Relaxed structures from a DFT study of cleavage through a sheet of Ni on Rh sites in the (111) plane of Rh (Fm-3m); 4.0 Ni per nm² or 1 per 4 primitive cells of the plane, neutral cell, cut between atomic planes 2.19 Å apart

They can include metastable forms, forms that only their symmetry keeps from distorting, and reference structures, such as a clean host or a free molecule. Many lattices were held, and may come from another functional. Learned potentials proposed many of the starting structures, and made any amorphous part.

A slab (1 Ni and 27 Rh atoms), relaxed in r2SCAN with the first 4 atoms held:
28
Lattice="5.3743 0 0 2.6871 4.6543 0 0 0 25.7" pbc="T T F"
Rh 1.344 0.775 12.832
Rh 4.031 0.775 12.832
Rh 2.687 3.102 12.832
Rh 5.374 3.102 12.832
Rh 1.344 0.775 6.295
Rh 4.031 0.776 6.298
Rh 2.688 3.102 6.298
Rh 5.374 3.102 6.298
Rh 2.687 1.551 8.443
Rh 5.374 1.551 8.443
Rh 4.031 3.878 8.443
Rh 6.718 3.878 8.443
Rh 0 0 10.618
Rh 2.687 0 10.618
Rh 1.344 2.327 10.618
Rh 4.031 2.327 10.62
Rh 2.687 1.551 15.045
Rh 5.375 1.551 15.045
Rh 4.031 3.879 15.045
Rh 6.718 3.878 15.036
Rh 0.004 0.002 17.217
Rh 2.683 0.002 17.217
Rh 1.344 2.322 17.217
Rh 4.031 2.327 17.211
Ni 1.344 0.775 19.29
Rh 4.031 0.778 19.354
Rh 2.689 3.101 19.354
Rh 5.372 3.101 19.354

A slab (1 Ni and 27 Rh atoms, net moment 5.4 μB), relaxed in r2SCAN with the first 4 atoms held:
28
Lattice="5.3743 0 0 2.6871 4.6543 0 0 0 25.7" pbc="T T F"
Rh 1.344 0.775 12.832
Rh 4.031 0.775 12.832
Rh 2.687 3.102 12.832
Rh 5.374 3.102 12.832
Rh 1.344 0.775 6.291
Rh 4.031 0.775 6.294
Rh 2.687 3.103 6.294
Rh 5.375 3.103 6.294
Rh 2.688 1.551 8.44
Rh 5.374 1.551 8.44
Rh 4.031 3.878 8.44
Rh 6.718 3.878 8.441
Rh 0.001 0 10.617
Rh 2.686 0 10.617
Rh 1.344 2.326 10.617
Rh 4.031 2.327 10.622
Rh 2.688 1.551 15.039
Rh 5.374 1.551 15.039
Rh 4.031 3.877 15.039
Rh 6.718 3.878 15.017
Rh 0.006 0.003 17.224
Rh 2.681 0.003 17.224
Rh 1.344 2.32 17.224
Rh 4.031 2.327 17.218
Ni 1.344 0.775 19.331
Rh 4.031 0.774 19.368
Rh 2.686 3.103 19.368
Rh 5.376 3.103 19.368

A periodic cell of the crystal with a sheet of the guest (NiRh27), relaxed in r2SCAN:
{"group": "R-3m", "cell": {"a": 5.374, "c": 45.973}, "sites": [["Ni", "3a", 0, 0, 0], ["Rh", "6c", 0, 0, 0.1428], ["Rh", "6c", 0, 0, 0.286], ["Rh", "6c", 0, 0, 0.4281], ["Rh", "9e", 0, 0.5, 0], ["Rh", "18h", 0.0001, 0.5001, 0.5716], ["Rh", "18h", 0.0004, 0.5002, 0.1427], ["Rh", "18h", 0.0011, 0.5005, 0.7138]]}

A periodic cell of the crystal with a sheet of the guest (NiRh27, net moment 3.2 μB), relaxed in r2SCAN:
{"group": "R-3m", "cell": {"a": 5.374, "c": 46.018}, "sites": [["Ni", "3a", 0, 0, 0], ["Rh", "6c", 0, 0, 0.1428], ["Rh", "6c", 0, 0, 0.286], ["Rh", "6c", 0, 0, 0.4284], ["Rh", "9e", 0, 0.5, 0], ["Rh", "18h", 0.0001, 0.5, 0.5716], ["Rh", "18h", 0.0002, 0.5001, 0.1428], ["Rh", "18h", 0.001, 0.5005, 0.7138]]}
